Calculations on a free-standing 2D crystal of Br1 Cl3 Mg2 in #12 (1L nanosheet) with PBE+D3(BJ) yield an electron affinity of 2.3 eV.

Calculations on Al5InN6 in P2/m with LDA yield a calculated widest gap near the Fermi level of 3.212 eV and a calculated gap between filled and empty levels of 3.212 eV.

Calculations on the (100) Pb1 Se5 Sn4 surface in #139 (thickness t = 6.5 Å) with r²SCAN yield a work function of 4.4 eV.

Calculations on the (111) cubic BaF2 surface (thickness t = 7.2 Å) with WC yield a surface energy of 0.4 J/m². As measured, the (111) surface of BaF2 (Fm-3m) has a surface energy of 0.28 J/m² ((111) face, extrapolated to 0 K, cleavage or contact angle).